Formula  Method  Result
MoO3(100) [Pnma]/InGaP2(100) [P-4m2] [zincblende (110)]  r2SCAN+rVV10  work of separation 0.44 J/m²; shortest distance across 2.29 Å; interface dipole 1.17 eV
film of Mg(0001) on aluminium diboride-type YB2(10−11)  r2SCAN+rVV10  work of separation 1.66 J/m²; work of adhesion (at most twice the metal's surface energy) 1.33 J/m²; contact angle 0 degrees; spacing 2.17 Å
P2/c LuTaO4(010) on P-3m1 SrZn2As2(0001)  r2SCAN+rVV10  work of separation 0.61 J/m²; shortest distance across 2.12 Å; interface dipole -0.58 eV
film of Sn(100) on TiSi2(010) (C54 type)  r2SCAN+rVV10  work of separation 1.46 J/m²; work of adhesion (at most twice the metal's surface energy) 1.19 J/m²; contact angle 0 degrees; spacing 2.12 Å